Ag5CdCl8 (I-4) by r2SCAN+rVV10 → cell volume per atom 22 Å^3/atom
silicon telluride (Si₂Te₃) (P3̄1m) by r2SCAN+rVV10 → total magnetic moment per atom 0.0 μB/atom